Computed values

Task: estimate the HSE06 result for NaLiZnSe2 (space group P3m1).
Answer: calculated bandgap 2.2 eV

Task: estimate the vdW-DF-cx result for CaCoCu4O6 (space group Pmm2).
Answer: calculated bandgap 0.0 eV

Q: What does r2SCAN+rVV10 give for Y4AgAuZn2 (space group Pmm2)?
A: The calculated bandgap is 0.0 eV.

Q: What does SCAN give for Ba2Zn2PSbO (space group Cm)?
A: The calculated bandgap is 0.6 eV.

Q: What does HSEsol give for Zr2PtSiGe (space group I4/m)?
A: The calculated bandgap is 0.0 eV.

Q: What does BEEF-vdW give for In2Al2AsSb3 (space group Fmm2) (on the lattice of Ga2Al2AsSb3)?
A: The calculated bandgap is 0.7 eV.

Q: What does evGW@r2SCAN give for Ba2AgLiTe2F2 (space group P-4m2) (+6.75% [001]/[100] shear strain)?
A: The calculated bandgap is 3.7 eV.

Task: estimate the HISS result for Pd5Ag2Cu2Sn3 (space group Imm2).
Answer: calculated bandgap 0.0 eV

Task: estimate the r²SCAN result for Y3Rh2Pt (space group P4/mmm).
Answer: calculated bandgap 0.0 eV

Q: What does rVV10 give for C16H11ClO (space group P1) (ε = +2.25% along [010], all other strain components zero)?
A: The calculated bandgap is 2.2 eV.

Task: estimate the HSE06@PBE result for AlBN2 (space group P-4m2) (-1.5% biaxial strain in the (110) plane).
Answer: calculated bandgap 3.9 eV

Task: estimate the PBEsol result for HfSi6CGe6 (space group Cm).
Answer: calculated bandgap 0.0 eV